DFT results

crystal, symmetry, method, calculated band gap [eV]
PuLaLi2O2Se2, "P4mm, no. 99", r2SCAN meta-GGA, 0.63
TaZrScO6, "P42nm, no. 102", HSE06 hybrid DFT, 4.93
Nb6InTe3Se5, "P-6, no. 174", r2SCAN meta-GGA, 0.00
Bi2AgBa6I3, "C2/m, no. 12", HSE06 hybrid DFT, 0.00